First-principles data

bare Mo(110), surface Mo atom (bonded to 10 Mo, and to 2 O and C of the adsorbate; 0.2 Å above the adsorbate-free surface's top heavy atom) beside the adsorbed product of the step CCTBA → CO* + C11H10Co2O5* (CCTBA dissociates at its Co-C bond), coverage 0.89 per nm²
functional: RPBE ΔSCF on r²SCAN+rVV10 geometries
remark: its lab check passed, but had no case like this; the product may have lower forms
E_B(Mo 3d5/2) (E_F = 0, calibrated to one experimental line): 228.03 eV
Mo 3d5/2 binding energy shift relative to the substrate peak: 0.13 eV

amorphous In-Ga-Zn-O (In:Ga:Zn = 4:2:3), O atom (bonded to 2 In and 1 Ga; 2.58 Å from the defect) at an O vacancy with one H 2.2 Å away (charge -1; as H on metal; the missing O was bonded to 1 In, 1 Ga and 2 Zn; the metals nearest to the vacant site are Zn at 1.4 Å, Ga at 1.5 Å, Zn at 2.0 Å, In at 2.4 Å and Zn at 3.4 Å)
functional: HSE06 on r²SCAN geometries
remark: such values missed their lab check; a learned potential made the glass; it may ionize in a larger cell; metals trap two of the electrons, and in HSE06 such forms are almost never as stable as charge +1
C_Q(¹⁷O): 4.50 MHz

initially bare Si0.5Ge0.5(100), with buckled dimers (p(2×2)), after adsorbing 13.1 Br per nm², removal of one surface atom as SiBr4(g), 1.23 nm² cell
functional: rev-vdW-DF2//r²SCAN+rVV10
remark: not checked against measurements; a rebuilt layer, which a real surface needn't reach; an upper bound; one random arrangement of the alloy
ΔE_rem (minimum over sites found, any ligands supplied by the surface): 0.35 eV

bare (111)-oriented iridium surface, adsorbed product of the step AlHMe2 → AlMe2* + H*, at a coverage of 0.98/nm²
functional: r²SCAN on r²SCAN+rVV10 geometries
remark: the product may have lower forms
work function of the adsorbate-covered surface: 4.88 eV

H-passivated 2×1 Ge(100) surface with each dimer atom capped by a single H, recoil ejection of Ge from the surface, kick along the outward normal to Ge, 4 Ge-Ge bonds to the surface, 2.72 Å below the highest atom, 1.28 nm² cell at 0 K, one trajectory at 10.96 eV recoil
functional: r²SCAN molecular dynamics
sphere-integrated magnetic moment on the Ge after 268.82 fs: 0.73 μ_B

Co(CO)3(NO)_ad → Co(CO)3_ad + NO_ad on Co-precovered CoSi2(111) (Si-term., 5.4 Co_ad/nm²), surface cell area 1.12 nm²
functional: harmonic transition-state theory on optB88-vdW//rev-vdW-DF2
remark: the same calculation in rev-vdW-DF2 missed its lab check on clean surfaces' barriers; an adsorbed state may be short-lived; it may split as it lands; may be too fast, as any rise to the separated fragments isn't counted
log10 of the forward rate constant in s⁻¹ at 200 °C: 5.2
log10 of the forward rate constant in s⁻¹ at 300 °C: 6.7
log10 of the forward rate constant in s⁻¹ at 400 °C: 7.7

HfSiO4 (I41/amd), F on O's site next to Y on Hf's site, in its lowest form at each charge
functional: hybrid DFT (HSE06)
remark: not checked against measurements
P_min (q = 0), lowest principal value of the elastic dipole tensor P_ij (P > 0 for expansion): 10.5 eV
intermediate eigenvalue of the elastic dipole tensor in charge state 0 (positive for lattice expansion): 12.3 eV
maximum eigenvalue of the elastic dipole tensor P_ij for q = 0 (positive = expansive): 15.7 eV

product complex of the vapor-phase ligand redistribution WH3(O)Cl + SiH4 → WH4(O) + SiH3Cl, singlet state
functional: PW6B95-D3(BJ)//ωB97X-D3(BJ) (ωB97X-V for some structures)
remark: not checked against measurements
relative enthalpy ΔH at 298 K (isolated reactants taken as zero): 12.9 kJ/mol

the reaction H2O* → OH* + H* on Si-terminated Mo3Si(110) precovered with 17.7 O per nm², 1.35 nm² cell
functional: harmonic transition-state theory on rev-vdW-DF2
remark: this method missed its lab check on clean surfaces' barriers; the surface itself rearranges; the layer rearranges into a lower form than its reference; the layer has a lower arrangement that the search missed; the barrier may be far too high, as the path may not begin at the reactant's lowest pose; counts from the reactant's rearranged layer; the top may be too high, as its layer is in a higher form than the reactant's; may include a further rebuilding of the surface; only an estimate, as no saddle converged; may be too fast, as any rise to the separated fragments isn't counted
log10 of the forward rate constant in s⁻¹ at 200 °C: -13.9
log10 of the forward rate constant in s⁻¹ at 300 °C: -9.2
log10 of the forward rate constant in s⁻¹ at 400 °C: -5.9

gaseous Mn(OH)(CO)3, name: tricarbonyl(hydroxo)manganese
functional: binary-encounter-Bethe (BEB) theory on Hartree-Fock orbitals with an ωB97M-V threshold
remark: not checked against measurements; its ionization threshold is unsure
electron-impact ionisation rate coefficient for Maxwellian electrons at kT = 2 eV: 1.9e-16 m³/s

tetragonal (P42/nmc) ZrO2 with Ce on 6.25% of the cation sites, clamped to the polar phase's (111) plane at +1% biaxial strain, in its own lowest orientation, one quasi-random Zr30Ce2O64 cell
functional: HSE06 on r²SCAN+rVV10 geometries
remark: not checked against measurements
offset of the highest occupied level from that of the polar Pca2_1 film, aligned at the anions: -0.19 eV
lowest unoccupied level relative to that of the polar Pca21 film, aligned at the anions: 0.10 eV

a single Ta adatom at an A step (with a square microfacet) of Ni(111)
functional: RPBE
remark: the adatom is metastable, as it's lower once it enters or rearranges the surface
shortest distance to an Ni atom at the bottom of the step: 2.35 Å
QTAIM charge at the foot of the step: 0.94 e
magnitude of the Hirshfeld spin moment at the step's foot: 0.27 μ_B

MgZnO2 (Pmc21) with Si on 6.25% of the Zn sites (1.3×10²¹ cm⁻³), ordered alloy, periodic array of neutral dopants, at the undoped r2SCAN lattice, no spin-orbit coupling
functional: HSE06 on r²SCAN geometries
remark: not checked against measurements
doping-induced valence band edge shift (aligned at the host cores): -0.033 eV
spectral weight retained by the valence band edge: 85 %
Si character at the top of the valence band: 0.0 %
ΔE_C on doping (host-core aligned): -0.389 eV
conduction-band-edge spectral weight after doping: 98 %
atom-projected weight of Si at the conduction band edge E_C: 1.2 %

ZrSiO4 (I41/amd), N on O's site next to a vacancy of O, charge 0, spin 1/2, about Cs symmetry, nucleus: Zr with 7 O at 2.06 to 2.24 Å, 3.76 Å from the atom with the most spin
functional: DD-PBE0 on HSE06 geometries
remark: this charge is never the stable one; the isotropic part lacks core polarization
⁹¹Zr anisotropic hyperfine coupling constant b (A∥ = a + 2b): -6.52 MHz

freestanding Hf0.5Zr0.5O2 membrane with (101) faces and 8 cation layers, derived from the polar oIII polymorph (Pca2_1), pristine surfaces, applied biaxial strain -3%, c-axis polarization, Hf and Zr occupying alternate cation planes
functional: r²SCAN+rVV10
remark: not checked against measurements; it may have no barrier to the lower form; only metastable
mean bond length in cation plane 1 from the P+ surface: 2.031 Å
mean bond length in cation plane 2 from the P+ surface: 2.126 Å
mean bond length in cation plane 3 from the P+ surface: 2.097 Å
mean bond length in cation plane 4 from the P+ surface: 2.116 Å
mean bond length in cation plane 5 from the P+ surface: 2.108 Å
mean bond length in cation plane 6 from the P+ surface: 2.105 Å

amorphous SiO2 between TaN(001) electrodes with 4.0 more O per nm², Si atom (bonded to 3 O at 1.63 to 1.65 Å and 1 N at 1.69 Å; bonded to the added N; 2.9 Å into the amorphous SiO2 from the electrode's outer plane) at interstitial N (2.0 Å into the amorphous SiO2 from the electrode's outer plane) in a stack
functional: r²SCAN ΔSCF
remark: atoms' shifts narrowly missed their lab check; one small model of the interface; atoms move off their sites; the oxide's binding energies are probably too high
Si 2p core-electron binding energy (CEBE) from the Fermi level, with one-line calibration to experiment: 101.97 eV